{"formula": "decomposition of surface-bound CH3C to surface-bound CH2C and hydrogen adatom on Ru(0001)", "xc": "harmonic transition-state theory on optB88-vdW//rev-vdW-DF2", "remark": "the same calculation in rev-vdW-DF2 missed its lab check on barriers", "base-10 logarithm of the forward reaction rate constant in s⁻¹ at 200 °C": 7.3, "base-10 logarithm of the forward reaction rate constant in s⁻¹ at 300 °C": 8.1, "base-10 logarithm of the forward reaction rate constant in s⁻¹ at 400 °C": 8.7, "log10 of the reverse rate constant in s⁻¹ at 300 °C, per site at unit coverages": 8.0}